| crystal | case | functional | remark | result |
|---|---|---|---|---|
| adsorbed CH$_3$CCHCCH$_2$ on Al/Ni-terminated NiAl(110) | - | rev-vdW-DF2 | this method missed its lab check | formation energy (against CH4(g) and H2(g)) 5.33 eV |
| H_i near the interfaces of the HfO$_2$/SiO$_2$/Si(110) stack | 1.7 Å into the amorphous SiO2 from interface 4, the lower (110) face of Si against SiO2, bonded to 1 O at charge +1, bonded to 2 Hf at charge -1, Fermi level at the VBM of Si, against H2 molecules | HSE06 | one site in one model; its depth differs with its charge; not checked against measurements | formation energy (charge -1) 2.23 eV |
| CH$_3$C(C)(CH$_3$)NH$_2$(ads) on Rh(111) | - | RPBE//rev-vdW-DF2 | the same calculation in rev-vdW-DF2 missed its lab check | formation energy (against CH4(g), NH3(g) and H2(g)) 4.06 eV |
| O interstitial near the amorphous HfO$_2$/amorphous In$_3$GaZn$_2$O$_8$ interface | 2.8 Å into the amorphous HfO2 from interface 1, bonded to 3 Hf + 1 O at charge +2, bonded to 3 Hf at charge -2, Fermi level at the VBM of amorphous In3GaZn2O8, against O2 molecules | HSE06 | one site in one model; includes a wider rearrangement of the stack; the defect moves or rebonds away from this site; not checked against measurements | formation energy (charge -2) 3.01 eV |
| nitrogen-on-oxygen substitutional defect in amorphous indium-gallium-zinc oxide (In:Ga:Zn molar ratio of 4:1:1) | on the oxygen site formerly bound to gallium at 1.98 Å, zinc at 2.05 Å and indium at 2.11 and 2.21 Å, Fermi energy at the conduction band edge, with respect to ½N$_2$ and ½O$_2$ | r2SCAN | a learned potential made the glass; not checked against measurements, and a related check on crystals missed; one site in one model; may include the glass's own relaxation | formation energy (charge -1) 4.19 eV |
| P* on Si-terminated tetragonal MoSi$_2$(112) | - | RPBE//rev-vdW-DF2 | the same calculation in rev-vdW-DF2 missed its lab check; the surface itself rearranges | formation energy (against PH3(g) and H2(g)) -0.80 eV |
| molecular O$_2$ at an interstitial site in a-In-Zn-O (In:Zn atomic ratio 1:1) | at a site beside a void where it rests at charge 0 as a triplet O2 molecule, with O bonded to In at 2.60 Å, and O bonded to Zn at 2.29 Å, Zn at 2.40 Å, Fermi level at the conduction band minimum, against O2 gas | HSE06 (relaxed in HSE06) | a learned potential made the glass; not checked against measurements, and a related check on crystals missed; without dispersion; one site in one model; includes a lasting rearrangement of the glass | formation energy (charge -1) 1.00 eV |
| single H2O inserted into amorphous In-Ga-Zn oxide (1:3:2 cation ratio) as an intact molecule or an OH pair | at a site beside a void where it rests at charge 0 as two hydroxyls, with O bonded to Zn at 1.94 Å, In at 2.14 Å, Zn at 2.39 Å, and O bonded to Zn at 2.04 Å, In at 2.18 Å, In at 2.42 Å, Fermi level at the conduction band minimum, against water vapour | HSE06 (relaxed in HSE06) | a learned potential made the glass; not checked against measurements, and a related check on crystals missed; without dispersion; one site in one model | formation energy (charge 0) -0.77 eV |
| Ir(acac)2 on Ir(211) | acac: acetylacetonate | r2SCAN+rVV10//rev-vdW-DF2 | the same calculation in rev-vdW-DF2 missed its lab check | formation energy (against Ir(s), CH4(g), H2O(g) and H2(g)) 8.09 eV |
| molecular N$_2$ interstitial defect in low-density a-InGaZnO$_4$ (4.75 g/cc) | site beside a cavity, molecular N$_2$ when q = 0, no metal–N bond at either end, n-type limit with E$_F$ at the CBM, vs. N$_2$ gas | r2SCAN | a learned potential made the glass; not checked against measurements; without dispersion; one site in one model | formation energy (charge 0) -0.20 eV |
| SiH$_3$SiH$_2$ adsorbed on Si-terminated t-WSi$_2$(112) | - | rev-vdW-DF2 | this method missed its lab check | formation energy (against SiH4(g) and H2(g)) -0.96 eV |
| CH$_2$N on the Al-terminated (100) surface of RuAl | - | rev-vdW-DF2 | this method missed its lab check | formation energy (against CH4(g), NH3(g) and H2(g)) 1.14 eV |
| CH$_3$C(CH)CH$_3$(ads) on W(110) | - | rev-vdW-DF2 | this method missed its lab check | formation energy (against CH4(g) and H2(g)) 1.83 eV |
| tmm adsorbed on Ru/Si-terminated CsCl-type RuSi(110) | tmm: trimethylenemethane | RPBE//rev-vdW-DF2 | the same calculation in rev-vdW-DF2 missed its lab check | formation energy (against CH4(g) and H2(g)) 4.97 eV |
| N on O's site in amorphous In-Ga oxide (In:Ga = 1:5) | at an O site originally bonded to Ga at 1.83 Å, Ga at 1.85 Å, In at 2.13 Å, Fermi level at the conduction band minimum, against ½N2 and ½O2 | HSE06 | a learned potential made the glass; not checked against measurements, and a related check on crystals missed; a single hole may be bound too weakly; one site in one model | formation energy (charge 0) 4.61 eV |
| an O vacancy near the interface of orthorhombic Hf0.5Zr0.5O2(100) on amorphous SiO2 | 0.4 Å into the orthorhombic Hf0.5Zr0.5O2 from interface 2, at a site bonded to 1 Hf + 1 Zr, Fermi level at the VBM of orthorhombic Hf0.5Zr0.5O2, against O2 molecules | HISS | one site in one model; not checked against measurements | formation energy (charge +2) -3.82 eV; formation energy (charge +1) 1.46 eV; formation energy (charge 0) 6.67 eV |
| surface species SiI$_2$N(C(CH$_3$)(NCH$_3$))(CH$_3$) on Si-terminated NiSi$_2$(111) | - | RPBE//rev-vdW-DF2 | the same calculation in rev-vdW-DF2 missed its lab check | formation energy (against CH4(g), NH3(g), SiH4(g), HI(g) and H2(g)) 4.16 eV |
| CH/CoSi$_2$(111) (Si-terminated, Si precoverage 16.1 nm⁻²) | 1.12 nm² surface supercell | optB88-vdW//rev-vdW-DF2 | the same calculation in rev-vdW-DF2 missed its lab check on clean surfaces | formation energy (against CH4(g) and H2(g)) 2.42 eV; change in adsorption energy from the clean surface (positive if weaker) 0.47 eV |
| CH$_2$CCH(ads) on Mo(111) | - | RPBE//rev-vdW-DF2 | the same calculation in rev-vdW-DF2 missed its lab check | formation energy (against CH4(g) and H2(g)) 3.05 eV |
| cyclo[CH2CH2CHCHCH] adsorbed on Si-terminated C54-TiSi2(111) | - | optB88-vdW//rev-vdW-DF2 | the same calculation in rev-vdW-DF2 missed its lab check | formation energy (against CH4(g) and H2(g)) 4.65 eV |
| oxygen vacancy (V_O) in the vicinity of the SiO$_2$/GaN(1$\bar{1}$00) interface | depth 2.2 Å in a-SiO$_2$ from interface 2, 2-fold Si-coordinated site, E$_F$ = E$_V$(GaN), O$_2$ molecule as reference | HISS | one site in one model; not checked against measurements | formation energy (charge +2) 2.67 eV; formation energy (charge +1) 3.97 eV; formation energy (charge 0) 5.31 eV |
| nitrogen-on-oxygen substitutional defect in amorphous indium-gallium-zinc oxide (In:Ga:Zn molar ratio of 3:2:1) | threefold O site in the pristine host with Zn at 2.01 Å and In at 2.04 and 2.10 Å, E$_F$ = E$_C$, ½N$_2$ and ½O$_2$ as references | HSE06 | a learned potential made the glass; not checked against measurements, and a related check on crystals missed; one site in one model | formation energy (charge +1) 5.15 eV; formation energy (charge -1) 3.61 eV |
| Al(CH3CH(CH2)CH3)(N(CH3)2) adsorbed on Al/Sc-terminated Al3Sc(111) | - | optB88-vdW//rev-vdW-DF2 | the same calculation in rev-vdW-DF2 missed its lab check | formation energy (against Al(s), CH4(g), NH3(g) and H2(g)) 2.27 eV |
| Al(C$_2$H$_5$)$_3$Br on the Al-terminated (110) surface of Al$_3$Ti | - | r2SCAN+rVV10//rev-vdW-DF2 | the same calculation in rev-vdW-DF2 missed its lab check | formation energy (against Al(s), HBr(g), CH4(g) and H2(g)) 2.33 eV |